DFT-LDA run on Br4I3Cl in Imm2 finished: atomic volume = 30.9 Å³ per atom
rev-vdW-DF2 run on IrRuGe in P-62m finished: density of electronic states g(E) within roughly 0.2 eV on either side of the Fermi level = 1.158 states/eV per atom